Simulation summary

cubic TiRu(110) on rock-salt MgO(100) / r2SCAN+rVV10 / shortest interfacial contact distance 2.09 Å / potential step due to the interface dipole 2.09 eV
BaCuAlSi2S7 (space group P61, #169) / r2SCAN meta-GGA / E_form -1.14 eV per atom